Calculated properties

compound  symmetry  system  functional  remark  result
A15 Mo3Ge  Pm-3n, #223  Sr replacing Mo (Sr(Mo)), 1/24 substitution  HSE06 hybrid DFT  -  energy of substitution 4.8 eV
rhombohedral SbP  R3m, #160  two-dimensional crystal, 2-layer  rVV10  doubtful  electron affinity 3.8 eV